Simulation summary

- Ca2Co3Cd (R-3m, #166), 120° spin structure: r2SCAN meta-GGA DOS within ~0.2 eV of EF 0.773 states/eV per atom, max. atomic spin moment ms 1.590 μB
- CoIr3Ge2 (P-6m2, #187), under 2 GPa pressure: r2SCAN meta-GGA DOS within ~0.2 eV of EF 0.578 states/eV per atom
- Ni4AgPdSn8 (C2/m), -1% biaxial strain in the (001) plane: r2SCAN meta-GGA volume per atom 19.2 Å3/atom
- CsLuCdSe3 (Cmcm, #63): SCAN volume per atom 30.9 Å3/atom
- Ti2Pd2GaSb (Ama2, #40): r2SCAN meta-GGA a 8.567 Å, cell length b 8.594 Å, unit cell dimension c 12.11 Å, theoretical density 7.450 g/cm3, mean NN distance 2.571 Å, d_min(Ti–first shell) 2.474 Å
- TaTi2C (Cmmm): PET-OMat-S (machine-learned potential) volume per atom 14.5 Å3/atom
- Ni2SiGe (Fm-3m, #225), under 8 GPa pressure: rev-vdW-DF2 calculated band gap 0.00 eV
- Cd5SSeTe3 (R3m, #160), ε_biax = +4.5% in the (0001) plane, all other strains zero: HSE06 hybrid DFT calculated band gap 0.98 eV